At the SevenNet-0 (machine-learned potential) level, Zn5S2Se3 (#166) shows a formation energy of -0.4 eV/atom.